Q: What does r2SCAN meta-GGA give for the (131) surface of LaWB4 in Cmmm?
A: The work function Φ is 3.5 eV.